Computed values

Q: What does DFT-r2SCAN give for Ru-99 Moessbauer spectrometry of Zn4Ru in I4/m?
A: The isomer shift against Ru metal (Ru) is -0.54 mm/s, the quadrupole coupling (Ru) is 0.55 mm/s, the field gradient Vzz (Ru) is 7.08 ×10²¹ V/m² and the field gradient's asymmetry (Ru) is 0.00.

Q: What does r²SCAN+rVV10 give for Ru-99 Moessbauer spectrometry of RuAg2TlCl8 in P2/m?
A: The isomer shift against Ru metal (Ru) is -0.61 mm/s, the quadrupole coupling (Ru) is -1.19 mm/s, the field gradient Vzz (Ru) is -15.3 ×10²¹ V/m² and the field gradient's asymmetry (Ru) is 0.72.

Q: What does DFT-r2SCAN give for Ru-99 Moessbauer spectrometry of RuMoHf2 in P4/mmm?
A: The isomer shift against Ru metal (Ru) is -0.06 mm/s, the quadrupole coupling (Ru) is 0.28 mm/s, the field gradient Vzz (Ru) is 3.58 ×10²¹ V/m² and the field gradient's asymmetry (Ru) is 0.00.

Task: estimate the DFT-r2SCAN result for Ru-99 Moessbauer spectrometry of In2RhRu in Fm-3m.
Answer: isomer shift against Ru metal (Ru) -0.82 mm/s and quadrupole coupling (Ru) 0.00 mm/s

Q: What does DFT-r2SCAN give for Ru-99 Moessbauer spectrometry of RuMgLaSrO6 in Pc?
A: The isomer shift against Ru metal (Ru) is 0.08 mm/s, the quadrupole coupling (Ru) is -0.04 mm/s, the field gradient Vzz (Ru) is -0.51 ×10²¹ V/m² and the field gradient's asymmetry (Ru) is 0.56.

Q: What does DFT-r2SCAN give for Ru-99 Moessbauer spectrometry of IrRuTiSc in F-43m?
A: The isomer shift against Ru metal (Ru) is -0.14 mm/s and the quadrupole coupling (Ru) is 0.00 mm/s.

Task: estimate the DFT-r2SCAN result for the 99Ru Mössbauer spectrum of NdRuGe in P4/nmm.
Answer: isomer shift against Ru metal (Ru) -0.40 mm/s, quadrupole coupling (Ru) 0.26 mm/s, field gradient Vzz (Ru) 3.35 ×10²¹ V/m² and field gradient's asymmetry (Ru) 0.00

Q: What does DFT-r2SCAN give for Ru-99 Moessbauer spectrometry of RuZr4Hf in C2/m?
A: The isomer shift against Ru metal (Ru) is 0.02 mm/s, the quadrupole coupling (Ru) is 0.48 mm/s, the field gradient Vzz (Ru) is 6.14 ×10²¹ V/m² and the field gradient's asymmetry (Ru) is 0.08.

Task: estimate the DFT-r2SCAN result for the 99Ru Mössbauer spectrum of LaRuGe in I4/mmm.
Answer: isomer shift against Ru metal (Ru) -0.33 mm/s, quadrupole coupling (Ru) -0.23 mm/s, field gradient Vzz (Ru) -2.91 ×10²¹ V/m² and field gradient's asymmetry (Ru) 0.02

Task: estimate the DFT-r2SCAN result for Ru-99 Moessbauer spectrometry of Al3PdRu2 in P4/mmm.
Answer: isomer shift against Ru metal (Ru) -0.43 mm/s, quadrupole coupling (Ru) 0.18 mm/s, field gradient Vzz (Ru) 2.33 ×10²¹ V/m² and field gradient's asymmetry (Ru) 0.00

Q: What does DFT-r2SCAN give for the 99Ru Mössbauer spectrum of Co2RuGaC in P4/mmm?
A: The isomer shift against Ru metal (Ru) is -0.46 mm/s, the quadrupole coupling (Ru) is -0.72 mm/s, the field gradient Vzz (Ru) is -9.27 ×10²¹ V/m² and the field gradient's asymmetry (Ru) is 0.00.

Q: What does DFT-r2SCAN give for Ru-99 Moessbauer spectrometry of PdRu2La4 in Fdd2?
A: The isomer shift against Ru metal (Ru) is 0.03 mm/s, the quadrupole coupling (Ru) is -0.82 mm/s, the field gradient Vzz (Ru) is -10.5 ×10²¹ V/m² and the field gradient's asymmetry (Ru) is 0.29.